Simulation summary

## clean Ru(0001), surface Ru atom (bonded to 9 Ru, and to O of the adsorbate; level with the adsorbate-free surface's top heavy atom; one of 3 alike) beside intact adsorbed O2, coverage 0.99 per nm²
PBEsol ΔSCF on r2SCAN+rVV10 geometries results
remark: at best metastable, as a reacted form is lower
Ru 3d5/2 core-level binding energy (CLBE, Fermi-level reference, aligned to one measured peak): 279.83 eV
ΔEB(Ru 3d5/2) relative to the substrate line: -0.16 eV